First-principles data

r2SCAN+rVV10 run on Rb₂KGdCl₆ (Fm3̄m) finished: Gd–Cl nearest-neighbor distance = 2.64 Å, K–Cl nearest-neighbor distance = 2.90 Å, Rb–Cl nearest-neighbor distance = 3.92 Å
r²SCAN run on barium indium oxide (Ba₂In₂O₅) (I4̄2m) finished: bulk modulus B_0 = 98 GPa
HSE run on tetragonal lanthanum oxide fluoride finished: theoretical minimum vertical gap between the valence and conduction bands = 6.46 eV, theoretical electronic band gap E_g with SOC included = 6.36 eV
r²SCAN run on RbSb(SO₄)F₂ (Pna2₁) finished: C44 = 15.3 GPa, C55 = 8.9 GPa, C66 = 7.6 GPa
r²SCAN run on LiTaSiO₅ (C2/c) finished: magnitude of C_Q(Ta) = 937 MHz, highest NQR transition frequency for Ta = 192 MHz, V_zz(Si) = -0.95 ×10²¹ V/m², η_Q(Si) = 0.60
r²SCAN run on Eu3(BH4)3(BO3) (Cmc21), 151Eu Mössbauer spectrum finished: average isomer shift relative to EuF₃ = -13.9 mm/s
r²SCAN run on SrPd₂InGa₂ (P3̄m1) finished: worst-axis ρ_0λ = 81.8 ×10⁻¹⁶ Ω m²
r²SCAN run on AgZnAl₂ (P4mm) finished: width of the energy range where the principal components of Re ε differ in sign = 0.00 eV, mean imaginary part of the interband dielectric function from 800 to 2500 nm = 41
r²SCAN run on PdSnAs (F4̄3m) finished: reflectivity for light of wavelength 450 nm = 58 %, reflectivity for light of wavelength 550 nm = 56 %, reflectivity for light of wavelength 633 nm = 61 %, reflectivity for light of wavelength 650 nm = 61 %
r²SCAN run on Sc₂Ni₂Rh₄B (I4/mmm) finished: electronic density of states at the Fermi level N(E_F) = 0.43 per eV per atom
r²SCAN run on RbScO2 (R-3m) finished: Rb 4p orbital occupancy per atom = 5.9, occupied Rb 4p band center relative to the valence band maximum = -10.21 eV, Sc 3d orbital occupancy per atom = 1.2, occupied Sc 3d band center relative to the valence band maximum = -1.82 eV, O 2p orbital occupancy per atom = 5.1, occupied O 2p band center relative to the valence band maximum = -1.37 eV
r²SCAN run on LaWGe₃ (P6₃/mmc) finished: worst-axis ρ_0λ = 62.3 ×10⁻¹⁶ Ω m²